Calculated properties

formula & space group & system & method & remark & result \\
\hline
F$_2$ on bare TiO$_2$ anatase (101) & - & coverage 0.86 per nm², reacted: split into 2 × F (on Ti), 1 F-F bond opened & HSE06-D3//r2SCAN+rVV10 & not checked against measurements; other products may be lower & reaction energy for chemisorption from the gas, with reaction at the surface (negative = exothermic) -3.29 eV \\
CaPd$_5$ & P6/mmm & - & r²SCAN & not checked against measurements & open Fermi surface sheets as a percentage of total Fermi surface area 90 %; closed hole pocket share of the Fermi surface area 8 %; relative Fermi surface area of closed electron-like pockets 2 % \\
H at an interstitial site in amorphous In-Ga oxide (In:Ga = 1:2 at. ratio) & - & 180-atom sample no. 3 & r2SCAN + transition-state theory & a learned potential made the glass; the activation energy is too high, to judge by measurements & defect diffusivity at 100 °C in charge state +1, as log10(D in cm²/s) -16.2; defect diffusivity at 200 °C in charge state +1, as log10(D in cm²/s) -13.1; defect diffusivity at 300 °C in charge state +1, as log10(D in cm²/s) -11.1; defect diffusivity at 400 °C in charge state +1, as log10(D in cm²/s) -9.7 \\
gas-phase dissociation YMe⁺ → Y + CH3⁺ & - & - & ωB97M-V//ωB97X-D3(BJ) & not checked against measurements; an atom's spin-orbit lowering may be too small & energy change on dissociation at 0 K 6.40 eV \\
gaseous Mg(EtCp)2 & - & name: bis(ethylcyclopentadienyl)magnesium & binary-encounter-Bethe (BEB) theory on Hartree-Fock orbitals with an ωB97M-V threshold & not checked against measurements & σ$_{max}$ (total electron-impact ionization) 34.3 Å²; peak position of the electron-impact ionization cross section 72 eV \\
pristine Ru(0001) & - & reaction nPrCOOH → C4H7O2* + H* (by O-H scission; nPrCOOH = butanoic acid), 1.01 nm² cell, gas at 10 Pa & transition-state theory on optB88-vdW//r2SCAN+rVV10 & r2SCAN+rVV10 missed its lab check on sticking probabilities; assumes that the H is carried off; with estimated vibrations & log10 of the net rate per site in s⁻¹ at 150 °C, ignoring competing reactions 4.4; log10 of the net rate per site in s⁻¹ at 250 °C, ignoring competing reactions 4.4; log10 of the net rate per site in s⁻¹ at 350 °C, ignoring competing reactions 4.3; log10 of the net rate per site in s⁻¹ at 450 °C, ignoring competing reactions 4.3 \\
bare W(110) & - & intact adsorbed SiMe3Cl, coverage 0.88 per nm² & r2SCAN on r2SCAN+rVV10 geometries & at best metastable, as a reacted form is lower & work function after adsorption 3.69 eV \\
the gas-phase dissociative ionization e⁻ + Ni(CO)2(py) → Ni(CO)2 + pyridine⁺ + 2 e⁻ & - & py: pyridine & B2GP-PLYP-D3(BJ)//ωB97X-D3(BJ) & not checked against measurements & 0 K thermochemical limit for the reaction 10.58 eV \\
Dy$_2$O$_3$ & Ia$\bar{3}$ & As$_\text{O}$ defect, with the pure elements as reservoirs & rev-vdW-DF2 with HSE06 band edges & the guest's 4f shell is frozen; not checked against measurements & formation energy with the Fermi level at midgap 7.17 eV; favoured charge state with the Fermi energy at the middle of the band gap 1 e \\
polar orthorhombic (Pca21) ZrO2 with Gd on 3.12% of the cation sites and Ta on 3.12% of the cation sites & - & stress-free, one quasi-random Zr30GdTaO64 cell, single domain, axis 1 the long one and 3 along the polarization as counted from fluorite & r²SCAN & not checked against measurements & elastic stiffness coefficient c44 (Voigt notation) 85 GPa; elastic stiffness coefficient c55 (Voigt notation) 81 GPa; elastic stiffness coefficient c66 (Voigt notation) 119 GPa \\
otherwise H-covered (11$\bar{2}$0) surface of 4H-SiC & - & reaction H2O(g) → OH* + H* (dissociative adsorption; OH goes to the Si atom and H to the C atom) at two bonded surface atoms (bare Si and bare C), 1.07 nm² cell & transition-state theory on HSE06-D3(BJ)//r2SCAN+rVV10 & r2SCAN+rVV10 missed its lab check on barriers & log10(rate/s⁻¹) per free site from the gas at 1 Torr, 1600 °C 4.7; log10[k(1350 °C)/s⁻¹], starting from the adsorbed state 12.6; log10[k(1600 °C)/s⁻¹], starting from the adsorbed state 12.6 \\
the gas-phase reaction Hf(iPr)(NMe2)3 → Hf(NMe2)3 + iPr & - & - & a collision-limit estimate on r2SCAN-D4//PBE0-D3(BJ) & not checked against measurements & log10 of an upper bound on the high-pressure rate constant in s⁻¹ at 200 °C -8.9; log10 of an upper bound on the high-pressure rate constant in s⁻¹ at 300 °C -3.9; log10 of an upper bound on the high-pressure rate constant in s⁻¹ at 400 °C -0.4 \\